Calculated properties

Compound, Symmetry, Functional, Calculated widest band gap in the vicinity of the Fermi level [eV], Calculated ε(lowest unoccupied) − ε(highest occupied) [eV]
Cd2 S4 Se1 Zn3, R3m, DFT-HSE06, 2.276, 2.276